Calculated properties

compound, space group, method, incompressibility [GPa]
AmCsS2, R-3m, r²SCAN+rVV10, 42
ordered HfIn0.5Ga0.5, P4/mmm, r2SCAN, 113
Y2NiPt, Pmc21, r2SCAN, 96
SnRh4Sb3, Pm, r2SCAN, 147
Tb5Br8, C2/m, r²SCAN+rVV10, 26
Sc10Ge6C, P-31m, r2SCAN, 92
magnesium niobate, Pbcn, r2SCAN, 150
C14H8Mn2N12W, P-1, r²SCAN+rVV10, 21
BeMgSi2As4, I-4, r2SCAN, 73
V3S, P42/nbc, r2SCAN, 215
IrScBaO6, P312, r2SCAN, 84
Ir6FeW, P4/mmm, r2SCAN, 342
C8H7FO3, C2, r²SCAN+rVV10, 17
C14H14MnN10, P-1, r²SCAN+rVV10, 17
Co2CaBaF8, P-1, r²SCAN+U, 60
Al4Pd3IrLa2, P-4m2, r2SCAN, 110